Calculated properties

formula; space group; system; theory; Bader charge on V in the most stable configuration [e]; m_V, lowest-energy state [Bohr magnetons]; relaxation volume in the lowest-energy state [Å³]; minimum V-Si distance in the ground state [Å]; minimum V-Ta distance in the ground state [Å]
TaSi2; P6_222; interstitial vanadium diffusion; DFT-r2SCAN; 0.10; 0; 19.9; 2.17; 2.59